First-principles data

crystal & symmetry & method & cell volume per atom [A^3/atom] \\
\hline
Cd2SnGeAs4 & I-4 & DFT-PBEsol & 26.4 \\
Ti3Ag2Ga & P4/mmm & r2SCAN+SOC & 16.3 \\